DFT results

Task: estimate the HSE06+D3(BJ) result for CuAsSe$_{2}$ [Pnma, orthorhombic].
Answer: computed widest gap near the Fermi level 1.200 eV and computed gap between filled and empty levels 1.200 eV